* Mn5 S6 (P-31c): SevenNet-l3i5 (machine-learned potential) (remark: not the ground state) shear modulus (Hill average) 26.65 GPa, Young's modulus (Hill average) 69.58 GPa, elastic constant C11 87.36 GPa, elastic constant C12 37.96 GPa, elastic constant C13 40.61 GPa, elastic constant C33 134.6 GPa
* RbFeF6 (R-3), on the lattice of KFeF6: DFT-PBEsol shear modulus (Hill average) 10.87 GPa, Young's modulus (Hill average) 28.52 GPa, elastic constant C11 43.79 GPa, elastic constant C12 15.92 GPa, elastic constant C13 11.07 GPa, elastic constant C33 66.22 GPa